MoO<sub>2</sub>(NH<sub>2</sub>) adsorbate on the mixed molybdenum/nitrogen termination of beta-Mo<sub>2</sub>N(001) | rev-vdW-DF2 | minimum Mo-Mo bond length between adsorbate and surface: 2.71 angstrom | shortest adsorbate-to-substrate N–Mo bond distance: 2.19 angstrom | shortest adsorbate-to-substrate O–Mo bond distance: 2.01 angstrom | d_Mo–N of the adsorbed species: 2.13 angstrom | maximum N–H bond distance in the adsorbate: 1.03 angstrom | maximum Mo–O bond distance in the adsorbate: 1.84 angstrom
bare (010) surface of β-Ga<sub>2</sub>O<sub>3</sub>, reaction Ga* + Htfac(g) → Ga(tfac)* + H* (on O) (tfac = trifluoroacetylacetonate) at a top Ga atom (originally bonded to 3 O), 1.37 nm^2 surface supercell | RPBE//r2SCAN+rVV10 (remark: not checked against measurements; the surface is metastable, as it has a lower form) | energy of reaction for ligand uptake: -1.64 eV
low-density amorphous SiO<sub>2</sub>, one Kr atom, at one cell's limiting aperture, a ring window of 8 Si and 8 O atoms, centered 2.36 Å from the closest atom of the undeformed glass, nearest contact Kr–O 2.78 Å | transition-state theory on r2SCAN+rVV10 (remark: not checked against measurements; the glass is a bond-switching model; uncertain by an order of magnitude or more; a real film may be far more permeable) | base-10 logarithm of the gas permeability of that cell in mol/(m·s·Pa) at 200 °C in the dilute limit: -25.2 | base-10 logarithm of the gas permeability of that cell in mol/(m·s·Pa) at 400 °C in the dilute limit: -21.9 | base-10 logarithm of the gas permeability of that cell in mol/(m·s·Pa) at 900 °C in the dilute limit: -18.6
vacuum-separated ZrO<sub>2</sub> (010) slab containing 6 cation planes and constructed from the non-centrosymmetric orthorhombic structure (space group Pca2_1), polar along c, peroxide formed by adding 2 O to each face of the 27 Å² cell | r2SCAN+rVV10 (remark: not checked against measurements; rough) | triplet energy relative to the singlet: 3.2 eV
B-tantalum pentoxide, substitutional cadmium on the tantalum site (Cd<sub>Ta</sub>) | DD-RSH-CAM | 0–0 transition energy for electron capture starting from charge state -2: 3.17 eV | Franck-Condon shift d<sub>FC</sub> for capture of an electron by a center of charge -2: 1.91 eV | mean phonon energy ħω for electron capture at q = -2: 55 meV | Huang–Rhys factor (lower bound) for electron capture in the -2 charge state: 34.8 | classical ΔE<sub>b</sub> for nonradiative electron capture at charge -2: 0.21 eV | photoluminescence peak energy for radiative recombination of a conduction-band electron with the defect in charge state -2: 1.26 eV
polar orthorhombic (Pca21) HfO<sub>2</sub> with Pr on 12.5% of the cation sites and compensating vacancies on 3.12% of the O sites, zero pressure, one Hf<sub>28</sub>Pr<sub>4</sub>O<sub>62</sub> SQS | HSE06 hybrid DFT (remark: not checked against measurements; the polar phase is strongly distorted; 4f levels left out) | computed band gap (counting any defect levels): 5.64 eV
gas-phase dissociative electron attachment e⁻ + SiH2MeCl → SiH2Me + Cl⁻ | B2GP-PLYP-D3(BJ)//ωB97X-D3(BJ) (remark: not checked against measurements) | thermodynamic threshold (T = 0 K): 1.23 eV
cubic Li<sub>2</sub>Pd<sub>3</sub>B (P4<sub>3</sub>32), r2SCAN-relaxed structure | LAK + Boltzmann transport with a constant mean free path (remark: not checked against measurements) | orbital magnetoresistance with the field perpendicular to the current (three-axis average, field × mean free path = 100 T nm): 3.2 % | orbital magnetoresistance with the field perpendicular to the current (three-axis average, field × mean free path = 1000 T nm): 110 % | longitudinal orbital MR ratio [ρ(B) − ρ(0)]/ρ(0) at Bℓ = 100 T nm, three-axis mean: 1.2 % | longitudinal orbital MR ratio [ρ(B) − ρ(0)]/ρ(0) at Bℓ = 1000 T nm, three-axis mean: 17 %
In-Ga-O in the amorphous phase (In:Ga at. ratio 1:2), O atom (bonded to 1 In and 2 Ga at 1.84 to 2.17 Å) (the lower in coupling of 2 such), undefected host, quenched structure no. 1 | r2SCAN with semicore states (remark: such values missed their lab check; a learned potential made the glass) | ¹⁷O quadrupole coupling constant (C_Q): -5.69 MHz
CHCHCHCHCH adsorbed on Ni-terminated δ-Ni2Si(100) (axes b < a < c) | r2SCAN+rVV10//rev-vdW-DF2 (remark: the same calculation in rev-vdW-DF2 missed its lab check) | reaction energy of formation from gaseous CH<sub>4</sub> and gaseous H<sub>2</sub>: 5.98 eV
the reaction CH3CH2O* → CH3CHO* + H* on Ru(0001) | optB88-vdW//rev-vdW-DF2 (remark: the same calculation in rev-vdW-DF2 missed its lab check) | forward barrier E<sub>a</sub>,fwd, referenced to the adsorbed reactant: 0.82 eV
clean GaAs(111)A-2×2, reaction SiH4(g) → SiH3* + H* (dissociative adsorption; SiH3 goes to the As atom and H to the Ga atom) at two bonded surface atoms (bare Ga and bare As), 1.66 nm² cell | r2SCAN+rVV10 (remark: this method missed its lab check on barriers; a higher saddle may lie on the way) | forward reaction barrier from the adsorbed state: 0.93 eV | apparent activation energy (TS relative to the separated reactants): 0.70 eV | ΔE‡_rev: 0.67 eV | overall energy barrier (largest rise from any state to a later one): 0.93 eV
otherwise H-passivated Si(001)-2×1 surface with rebonded SB steps, reaction BH3(g) → BH2* + H* (dissociative adsorption) at the two atoms of the upper terrace's last dimer (bare Si and bare Si), periodic surface cell, 4.73 nm² | RPBE//r2SCAN+rVV10 (remark: not checked against measurements) | reactant adsorption energy (negative if bound): -1.80 eV | ΔE<sub>rxn</sub> from the separated reactants to the product: -1.77 eV
low-density a-InGaZnO<sub>4</sub> model with ρ = 5.24 g·cm⁻³, Zn atom (neighbours O at 1.97, 2.02, 2.04 and 2.09 Å; H at 1.74 Å; nearest metal In at 2.99 Å; 1.74 Å from the defect) at interstitial H (charge 0; as H on metal; nearest metals Zn at 1.7 Å, Zn at 2.3 Å, Zn at 2.9 Å, Ga at 3.1 Å and In at 3.4 Å) | HSE06 on r2SCAN geometries (remark: a learned potential made the glass; this form is never the stable one in HSE06) | l = 0 component of the spin population in the atom's PAW augmentation sphere: 0.003 electrons | p spin population ρ<sub>p</sub> inside the atom's PAW sphere: 0.015 electrons | d-orbital spin population in the atom's PAW sphere: 0.064 electrons
bare Mo(110), reaction Et2S → C4H9S* + H* (by C-H scission; Et2S = diethyl sulfide), 1.12 nm² cell, gas at 10 Pa | transition-state theory on r2SCAN+rVV10 (remark: this method missed its lab check on sticking probabilities) | Arrhenius activation energy E<sub>a</sub> with the adsorbed state as initial state, T = 250 °C: 0.47 eV | log10 of the prefactor of the reaction from the adsorbed state in s⁻¹ at 250 °C: 12.9 | log10 of the first-order rate constant for reaction of the adsorbed species, in s⁻¹, at 250 °C: 8.3 | log10 of the reverse rate constant in s⁻¹ at 250 °C: 2.7 | log10 of the reactive sticking probability at 250 °C: 0.0
the gas-phase dissociative ionization e⁻ + Mo(NtBu)Me → Mo(NtBu) + CH3⁺ + 2 e⁻ | PBE0-D3(BJ)//ωB97X-D3(BJ) (remark: not checked against measurements; a ground state's spin is unsure) | thermodynamic threshold (T = 0 K): 13.08 eV
amorphous InGaZnO_x (In/Ga/Zn molar ratio 10/1/1), O atom (bonded to 3 In and 1 Zn at 1.96 to 2.18 Å), undefected host, quenched structure no. 1 | r2SCAN with semicore states (remark: such values missed their lab check; a learned potential made the glass) | ¹⁷O quadrupole coupling constant (C_Q): 1.27 MHz
shandite-type Rh<sub>3</sub>Pb<sub>2</sub>S<sub>2</sub>, r2SCAN-relaxed structure | LAK | v<sub>F</sub> (Fermi-surface average): 3.37 ×10⁵ m/s
zinc-blende GeSi, substitutional tantalum on the silicon site (Ta<sub>Si</sub>), chemically ordered cell, net defect charge +1, Ta relaxes to a quasi-interstitial position next to its vacated site | DFT (PBEsol) (remark: from a small supercell, whose images affect the defect strongly; the force constants are rough) | minimum principal value of the onsite force-constant tensor Φ<sub>ii</sub> of the tantalum atom: 12.6 eV/Å² | intermediate principal value of the onsite force-constant tensor Φ<sub>ii</sub> of the tantalum atom: 15.8 eV/Å² | maximum principal value of the onsite force-constant tensor Φ<sub>ii</sub> of the tantalum atom: 17.4 eV/Å²
amorphous InGaZnO_x (In/Ga/Zn molar ratio 5/1/3), H atom (of a hydroxyl; nearest O at 0.987 and 1.81 Å; its O has Zn at 2.07 Å (which has 4 O), In at 2.19 Å (6 O), In at 2.29 Å (6 O)) at interstitial H (charge -1; as a hydroxyl; nearest metals Zn at 2.4 Å, Zn at 2.4 Å, In at 2.7 Å, In at 2.7 Å and Ga at 2.7 Å) | HSE06 on r2SCAN geometries (remark: such values missed their lab check, which had only other elements; a learned potential made the glass; it may ionize in a larger cell; metals trap two of the electrons, and in HSE06 such forms are almost never as stable as charge +1) | ²H quadrupole coupling constant C_Q: 0.229 MHz | quadrupole asymmetry parameter η: 0.06
the reaction C2H4* → CH2CH* + H* on N-terminated ε-TaN(10-11) | optB88-vdW//rev-vdW-DF2 (remark: not checked against measurements) | energy change of the surface reaction, each species adsorbed on its own: -0.39 eV
Sn-O bond breaking by HBr(aq) in SnO<sub>2</sub> modeled as a Sn(OH)<sub>3</sub>-OSn(OH)<sub>3</sub> cluster, microsolvated by 3 additional H2O, c(preassociated etchant) = 1 mol/L, entering ligand first adds to the metal center | ωB97M-V/SMD//B3LYP-D4 (remark: this method missed its lab check; the metal has fewer neighbors than in many solids, so may react far more easily than its film; the metal may hold too few waters; ωB97M-V's barriers on metals are below measured ones; forms with a further bridge, which can be much lower, were left out) | Gibbs free energy barrier at 25 °C (largest rise from the reactants or any preceding minimum): 49.0 kJ/mol | base-10 logarithm of the per-bond Eyring rate in s⁻¹ at 25 °C and a pre-associated etchant concentration of 1 mol L⁻¹: 4.2
insertion WF<sub>6</sub>(g) + SiF<sub>2</sub>(g) → W(SiF<sub>3</sub>)F<sub>5</sub>(g) | CCSD(T)//ωB97X-D3(BJ) (ωB97X-V for some structures) (remark: the same calculation in ωB97M-V missed its lab check on activation energies; its basis overbinds saddles with such heavy atoms, so the barrier is probably too low) | ΔH‡ (298 K, singlet path, vs. separated reactants): 57.6 kJ/mol
H<sub>2</sub>SO<sub>4</sub>-aided aqueous reaction of water with the SiO<sub>2</sub> model cluster Si(OH)<sub>3</sub>-OSi(OH)<sub>3</sub> that breaks the Si–O bond, microsolvated by 3 additional H2O, c(preassociated etchant) = 1 mol/L, associative path | ωB97M-V/C-PCM//B3LYP-D4 (remark: this method missed its lab check; in ωB97M-V/SMD it lies below a neighboring minimum, so is no barrier from that side) | G<sub>rel</sub> of the 1st TS (forming Si–O bond, 25 °C, zero at separated reactants): 51.2 kJ/mol
an O vacancy near the interface of monoclinic HfO2(001) on amorphous SiO2, 1.5 Å into the monoclinic HfO2 from interface 1, total charge 0, reaction: the O vacancy + H2 → 2 H on its cations | r2SCAN meta-GGA (remark: one path at one site in one model; the H2 is bound to the site; the start was held apart, and is no minimum; a doubtful saddle; no saddle lies above both ends; not checked against measurements) | forward energy barrier: 0.00 eV
reaction Cu(hfac)2* → Cu(CF3C(O)CC(CF3)O)(hfac)* + H* on Al-terminated θ-CuAl2(001) precovered with 21.9 Cu per nm², 1.83 nm² cell, hfac: hexafluoroacetylacetonate | rev-vdW-DF2 (remark: this method missed its lab check on clean surfaces' barriers; the surface itself rearranges; counts from the reactant's rearranged layer; the layer is metastable) | E<sub>TS</sub> − E(gas-phase reactant): -1.74 eV
In-Ga-O in the amorphous phase (In:Ga at. ratio 3:1), In atom (bonded to 6 O; 3.86 Å from the defect) at interstitial H (charge -1; as a hydroxyl; nearest metals In at 2.6 Å, In at 2.7 Å, In at 2.8 Å, In at 2.9 Å and In at 3.1 Å) | r2SCAN meta-GGA (remark: not checked against measurements; a learned potential made the glass; it may ionize in a larger cell; metals trap two of the electrons, and in HSE06 such forms are almost never as stable as charge +1; without the cell's charged background, about 0.2 eV higher per unit of positive charge; with the core hole its sign may differ) | initial-state ΔBE(In 1s) vs. the In mean in the defect-free film: -0.07 eV | change in the atom's initial-state In 1s binding energy on introducing the defect: -0.25 eV
surface step Ru(CO)<sub>2</sub>(ads) → Ru(CO)(ads) + CO(ads) on CsCl-structured RuSi(110) with mixed Ru/Si termination | harmonic transition-state theory on optB88-vdW//rev-vdW-DF2 (remark: the same calculation in rev-vdW-DF2 missed its lab check on barriers) | log10(k<sub>f</sub>/s⁻¹) at 200 °C: 5.5 | log10(k<sub>f</sub>/s⁻¹) at 300 °C: 6.8 | log10(k<sub>f</sub>/s⁻¹) at 400 °C: 7.7 | common logarithm of the rate constant of the back reaction in s⁻¹ per site, at 300 °C and unit coverages: 10.0
bare Cu(111) versus methylated amorphous SiO2 (a model of SiOCH), with 2.8 Si-CH3 and 1.4 OH per nm², initial uptake of tricarbonyl(1,3-cyclohexadiene)ruthenium after the inhibitor (dimethylamino)trimethylsilane (100 Pa; a full layer wherever it stays), precursor at 10 Pa | transition-state theory on optB88-vdW//r2SCAN+rVV10 (no better than guessing on published processes) (remark: r2SCAN+rVV10 missed its lab check on sticking probabilities; first steps on ideal surfaces, not a film's selectivity; one patch of a glass that a learned potential made; the limits are for a further step that takes 1 s or no time; the slab may have a lower form; this approach missed its lab check on selectivity; uptake on SiOCH may be too low) | lower bound on log10(r<sub>uptake</sub> on Cu(111) / r<sub>uptake</sub> on SiOCH) at 150 °C: 13.8 | lower bound on log10(r<sub>uptake</sub> on Cu(111) / r<sub>uptake</sub> on SiOCH) at 250 °C: 9.0 | lower bound on log10(r<sub>uptake</sub> on Cu(111) / r<sub>uptake</sub> on SiOCH) at 350 °C: 5.7 | upper limit of the common logarithm of the uptake rate on Cu(111) divided by that on SiOCH, 150 °C: 44.5 | upper limit of the common logarithm of the uptake rate on Cu(111) divided by that on SiOCH, 250 °C: 37.2 | upper limit of the common logarithm of the uptake rate on Cu(111) divided by that on SiOCH, 350 °C: 32.2
oxidation of the Ga–As bond in the GaAs cluster model Ga(OH)<sub>2</sub>(H<sub>2</sub>O)-AsH<sub>2</sub> by Br<sub>2</sub> in aqueous solution, 3 additional explicit water molecules, 1 M etchant, stepwise oxidation | LC-ωPBE-D3(BJ)/SMD//B3LYP-D4 (remark: this method missed its lab check; the change with temperature is unreliable; rough, as its top isn't a saddle; the metal has fewer neighbors than in many solids, so may react far more easily than its film; the metal may hold too few waters; ωB97M-V's barriers on metals are below measured ones) | log10 of the per-bond transition state theory rate in s⁻¹ at 80 °C in 1 M etchant: 9.4
isolated Br⁰–In⁰ atom pair, lowest state found, impact parameter b = 0, vs. E<sub>cm</sub> | scalar-relativistic MP2 (remark: not checked against measurements) | apsis of the collision at 1 eV: 1.878 angstrom | apsis of the collision at 3 eV: 1.808 angstrom | apsis of the collision at 10 eV: 1.649 angstrom | apsis of the collision at 30 eV: 1.430 angstrom | apsis of the collision at 100 eV: 1.151 angstrom | apsis of the collision at 300 eV: 0.912 angstrom
R-stacked bilayer WSe<sub>2</sub> sliding from the AbA BcB to the AbA CaC configuration, P = 8 GPa along the layer normal, ABC notation starting at the bottom, uppercase for anion sites | rev-vdW-DF2 (remark: not checked against measurements) | lattice constant set equal to that of the freestanding monolayer: 3.299 angstrom | change in the electrostatic potential rise from the vacuum below to the vacuum above: 259.2 mV | switchable 2D polarization (half the absolute change in out-of-plane dipole moment per unit area): 1.148 pC/m | second-order 2D elastic constant C<sub>11</sub> of a single sheet: 124.9 N/m | second-order 2D elastic constant C<sub>12</sub> of a single sheet: 22.6 N/m